TiPt₂Cd [I4/mmm]
functional: r2SCAN meta-GGA
mass density: 14.30 g/cc
formation energy with respect to competing phases: 63 meV atom⁻¹
cohesion energy: 5.00 eV per atom
DOS at the Fermi level: 0.19 per eV per atom

ordered ZnSnSb₀.₅P₁.₅ [C2]
functional: r2SCAN+rVV10
mass density: 4.98 g/cc
formation energy with respect to competing phases: 32 meV atom⁻¹
cohesion energy: 3.15 eV per atom

LiMoTe2Cl [R3m]
functional: r2SCAN+rVV10
mass density: 5.56 g/cc
formation energy with respect to competing phases: 81 meV atom⁻¹
cohesion energy: 3.72 eV per atom

BaAgScSe₃ [Cmcm]
functional: r2SCAN meta-GGA
mass density: 5.70 g/cc
formation energy with respect to competing phases: 30 meV atom⁻¹
cohesion energy: 4.41 eV per atom

SrHfP₂ [R-3m]
functional: r2SCAN meta-GGA
mass density: 5.99 g/cc
formation energy with respect to competing phases: -57 meV atom⁻¹
cohesion energy: 5.13 eV per atom
DOS at the Fermi level: 0.09 per eV per atom

Fe₂PdAu [P4mm]
functional: r2SCAN meta-GGA
mass density: 12.05 g/cc
cohesion energy: 4.26 eV per atom
DOS at the Fermi level: 0.792 per eV per atom

magnesium silicon phosphide [Pmc2₁]
functional: r2SCAN meta-GGA
mass density: 2.27 g/cc
cohesion energy: 3.76 eV per atom
experiment: MgSiP2 (chalcopyrite, I-42d): density = 2.3 g/cm³ (298 K, X-ray)

Ca3MnN3 [R-3c]
functional: r2SCAN meta-GGA
mass density: 3.25 g/cc
formation energy with respect to competing phases: 137 meV atom⁻¹
cohesion energy: 4.31 eV per atom
DOS at the Fermi level: 0.22 per eV per atom

BiSb₂AsO₆ [P-1]
functional: r2SCAN meta-GGA
mass density: 5.75 g/cc
formation energy with respect to competing phases: 38 meV atom⁻¹
cohesion energy: 4.07 eV per atom

Y₅Bi₄Se [I4/m]
functional: r2SCAN+rVV10
mass density: 7.61 g/cc
formation energy with respect to competing phases: 9 meV atom⁻¹
cohesion energy: 4.77 eV per atom
DOS at the Fermi level: 0.23 per eV per atom

BaYSbS [P4/nmm]
functional: r2SCAN+rVV10
mass density: 5.11 g/cc
formation energy with respect to competing phases: 46 meV atom⁻¹
cohesion energy: 4.99 eV per atom
DOS at the Fermi level: 0.07 per eV per atom

Sc₂PtSi₆ [Cmmm]
functional: r2SCAN meta-GGA
mass density: 5.11 g/cc
formation energy with respect to competing phases: 132 meV atom⁻¹
cohesion energy: 5.13 eV per atom
DOS at the Fermi level: 0.28 per eV per atom

Ru₃BeO [P3m1], NSP calculation
functional: r2SCAN meta-GGA
mass density: 9.96 g/cc
cohesion energy: 6.23 eV per atom
DOS at the Fermi level: 0.501 per eV per atom

YCu₃Al₂ [Cmmm]
functional: r2SCAN meta-GGA
mass density: 5.89 g/cc
formation energy with respect to competing phases: -11 meV atom⁻¹
cohesion energy: 4.28 eV per atom
DOS at the Fermi level: 0.38 per eV per atom

Co₇Pt [Fm-3m]
functional: r2SCAN meta-GGA
mass density: 10.90 g/cc
formation energy with respect to competing phases: 49 meV atom⁻¹
cohesion energy: 4.85 eV per atom
DOS at the Fermi level: 0.81 per eV per atom

Hf₂Al [P6₃/mmc]
functional: r2SCAN meta-GGA
mass density: 10.77 g/cc
formation energy with respect to competing phases: 37 meV atom⁻¹
cohesion energy: 5.75 eV per atom
DOS at the Fermi level: 0.77 per eV per atom
experiment: Hf2Al (I4/mcm): density = 10.283 g/cm³ (X-ray)

TaO(AsO₄) [Pca2₁]
functional: r2SCAN meta-GGA
mass density: 5.29 g/cc
formation energy with respect to competing phases: -58 meV atom⁻¹
cohesion energy: 5.80 eV per atom

ordered BeSiSb₀.₅As₁.₅ [C2]
functional: r2SCAN meta-GGA
mass density: 4.31 g/cc
formation energy with respect to competing phases: 36 meV atom⁻¹
cohesion energy: 3.69 eV per atom

FeSi₂₂O₄₄(PO₄) [P1]
functional: r2SCAN meta-GGA
mass density: 2.68 g/cc
formation energy with respect to competing phases: 29 meV atom⁻¹
cohesion energy: 6.35 eV per atom

Y₂NiSn₆ [Cmmm]
functional: r2SCAN meta-GGA
mass density: 7.23 g/cc
formation energy with respect to competing phases: -9 meV atom⁻¹
cohesion energy: 4.10 eV per atom
DOS at the Fermi level: 0.32 per eV per atom

BeB₂N₂ [P3m1]
functional: r2SCAN meta-GGA
mass density: 3.01 g/cc
cohesion energy: 5.81 eV per atom

TaPt₉Sn₂ [P-3m1]
functional: r2SCAN meta-GGA
mass density: 18.68 g/cc
cohesion energy: 5.95 eV per atom
DOS at the Fermi level: 0.38 per eV per atom

Th3C4Sb [I-42m]
functional: r2SCAN+rVV10
mass density: 8.89 g/cc
formation energy with respect to competing phases: 201 meV atom⁻¹
cohesion energy: 6.99 eV per atom
DOS at the Fermi level: 0.67 per eV per atom

LuThSi₂ [C2/c]
functional: r2SCAN meta-GGA
mass density: 8.61 g/cc
formation energy with respect to competing phases: 69 meV atom⁻¹
cohesion energy: 5.62 eV per atom
DOS at the Fermi level: 0.60 per eV per atom

MgCu₂Si₂ [I4/mmm]
functional: DFT (PBEsol)
mass density: 4.67 g/cc
formation energy with respect to competing phases: 62 meV atom⁻¹
DOS at the Fermi level: 0.32 per eV per atom

Ru₂Si [Pnma]
functional: r2SCAN meta-GGA
mass density: 9.81 g/cc
formation energy with respect to competing phases: 39 meV atom⁻¹
cohesion energy: 6.15 eV per atom
DOS at the Fermi level: 0.73 per eV per atom
experiment: density = 9.75 g/cm³ (orthorhombic)

Zn2P2S6 [R-3]
functional: optB86b-vdW
mass density: 3.24 g/cc
formation energy with respect to competing phases: 0 meV atom⁻¹
experiment: Zn2P2S6 (monoclinic, C2/m): density = 3.207 g/cm³ (calculated from X-ray cell)

IrMo₂O₆ [P4₂/mnm]
functional: r2SCAN meta-GGA
mass density: 8.09 g/cc
formation energy with respect to competing phases: 140 meV atom⁻¹
cohesion energy: 5.64 eV per atom
DOS at the Fermi level: 0.22 per eV per atom

BaY₂Pd₃ [Cmcm]
functional: r2SCAN meta-GGA
mass density: 6.90 g/cc
formation energy with respect to competing phases: 35 meV atom⁻¹
cohesion energy: 4.54 eV per atom
DOS at the Fermi level: 0.56 per eV per atom

Ba₅SrPb₂Ti₃SnO₁₈ [Cm]
functional: r2SCAN meta-GGA
mass density: 6.91 g/cc
cohesion energy: 5.60 eV per atom

molybdenum disilicide [Fddd]
functional: r2SCAN meta-GGA
mass density: 6.33 g/cc
formation energy with respect to competing phases: 87 meV atom⁻¹
cohesion energy: 5.36 eV per atom
DOS at the Fermi level: 0.11 per eV per atom
experiment: MoSi2 (tetragonal, I4/mmm): density = 6.24 g/cm³ (X-ray density)

KHf₂N₃ [P6₃/mmc]
functional: r2SCAN meta-GGA
mass density: 8.75 g/cc
formation energy with respect to competing phases: -135 meV atom⁻¹
cohesion energy: 6.27 eV per atom